crystal & symmetry & method & remark & result \\
\hline
L12 ScGa3 & Pm-3m & r2SCAN & - & crystallographic density Dx 6.25 g/cm^3; energy relative to competing phases -45 meV per atom; E_coh 3.65 eV atom⁻¹; electronic DOS g(EF) 0.43 per eV per atom \\
P6/mmm YCu5(10-10)/Cm B4C(010) & - & r2SCAN+rVV10 with HSE06 band edges & this method failed a lab check: a barrier's change between two metals on one substrate & ΦBn 2.36 eV; ΦBp 1.43 eV \\
In0.5Ga0.5P/In0.5Al0.0625Ga0.4375P on GaAs(001) & - & HSE06 with spin–orbit coupling & - & CBM of In0.5Al0.0625Ga0.4375P relative to In0.5Ga0.5P 0.0404 eV; VBM of In0.5Ga0.5P relative to In0.5Al0.0625Ga0.4375P 0.0337 eV; computed band gap Eg of In0.5Ga0.5P 1.94 eV; computed band gap Eg of In0.5Al0.0625Ga0.4375P 2.01 eV \\
P6_3/mmc Zn(0001)/Immm Sr2PdO3(001) stack & - & r2SCAN+rVV10 & - & minimum distance across the interface d_min 2.19 angstrom; interface dipole potential 2.01 eV \\
P63/mmc Mg(0001) on Im-3m Mo(110) & - & r2SCAN+rVV10 & - & interfacial work of separation 2.65 J/m2; minimum distance across the interface d_min 2.72 angstrom; work function difference (Mg minus Mo) -0.848 eV \\
SrFI on SnS2 & - & HSE06 with r2SCAN's spin-orbit shift & - & computed band gap Eg of SnS2 2.46 eV; computed band gap Eg of SrFI 5.42 eV \\
Pnma LaBO3(101)/Pnna GeAsSe(001) interface & - & r2SCAN+rVV10 with HSE06 band edges & - & VBM of LaBO3 relative to GeAsSe -1.01 eV; CBM of LaBO3 relative to GeAsSe 3.44 eV \\
AlxGa1−xP (x = 0.6875)/GaP grown on Al0.125Ga0.875P(001) & - & HSE06 with spin–orbit coupling & - & CBM of GaP relative to Al0.6875Ga0.3125P 0.405 eV; VBM of Al0.6875Ga0.3125P relative to GaP -0.406 eV; computed band gap Eg of Al0.6875Ga0.3125P 2.21 eV; computed band gap Eg of GaP 2.21 eV \\
Cr on InGaP2(110) & - & r2SCAN & - & specific interfacial energy 1.29 J/m2 \\
Pm-3m NbRh3(111)/C2/m In2Si2O7(110) stack & - & r2SCAN+rVV10 & this method failed a lab check: work of separation & interfacial work of separation 2.07 J/m2 \\
Fm-3m TiN(100)/I-42d AgInTe2(110) stack, lattice match 3 & - & r2SCAN+rVV10 & - & minimum distance across the interface d_min 2.83 angstrom; interface dipole potential -2.09 eV \\
P4_2/mnm IrO2(101)/R-3c LaAlO3(10-11) stack, lattice match 3 & - & r2SCAN+rVV10 & - & minimum distance across the interface d_min 2.02 angstrom; interface dipole potential 2.15 eV \\
Fm-3m Cu(111)/Fm-3m K2Se(111) & - & r2SCAN+rVV10 with HSE06 band edges & this method failed a lab check: a barrier's change between two metals on one substrate & ΦBn -0.0786 eV; ΦBp 3.04 eV \\
tetragonal Ge5La8Rh & #82 & r2SCAN & - & formation energy -0.90 eV atom⁻¹ \\
P4/nmm ZrS(001)/Pnma Ca2Si(100) stack & - & r2SCAN+rVV10 & - & minimum distance across the interface d_min 2.70 angstrom; interface dipole potential 0.855 eV \\
Fm-3m NbN(100)/R-3m Ca2PI(10-14) & - & r2SCAN+rVV10 with HSE06 band edges & this method failed a lab check: a barrier's change between two metals on one substrate & ΦBn 0.758 eV; ΦBp 1.57 eV \\
R-3c Al2O3(01-12)/Fm-3m K2SnCl6(100) stack & - & r2SCAN+rVV10 & - & interfacial work of separation 0.451 J/m2; minimum distance across the interface d_min 2.58 angstrom; interface dipole potential 3.01 eV \\
Fm-3m Ca(111)/P6_3/mmc Cr2AlC(0001) stack & - & r2SCAN+rVV10 & - & interfacial work of separation 2.37 J/m2; minimum distance across the interface d_min 2.83 angstrom; work function difference (Ca minus Cr2AlC) -1.52 eV \\
GaS/SnSe2 bilayer & - & r2SCAN+rVV10 & - & interfacial binding energy (Eb) 12.5 meV Å⁻²; interlayer spacing 3.51 angstrom; interface dipole energy -0.0368 eV \\
P6/mmm YSi2(10-11)/P-42_1m BaSe3(101) stack & - & r2SCAN+rVV10 & - & minimum distance across the interface d_min 2.32 angstrom; interface dipole potential 0.361 eV \\
Pnma NiSi(001) on Fm-3m BaSe(100) & - & r2SCAN+rVV10 & this method failed a lab check: work of separation & interfacial work of separation 0.892 J/m2 \\
two-layer NaTi2O4(OH) & - & r2SCAN+rVV10 & - & work of adhesion 0.484 J/m2; interlayer shear stiffness 22.1 GPa/nm; vdW gap between facing atomic planes 1.46 angstrom \\
R-3m B6P(10-11) on Fd-3m ZnFe2O4(110) & - & r2SCAN+rVV10 with HSE06 band edges & - & VBM of B6P relative to ZnFe2O4 0.666 eV; CBM of B6P relative to ZnFe2O4 0.982 eV \\
Fm-3m Pd(100) on Pnma Ca2GeO4(010) & - & r2SCAN+rVV10 & - & minimum distance across the interface d_min 2.16 angstrom; interface dipole potential 1.94 eV \\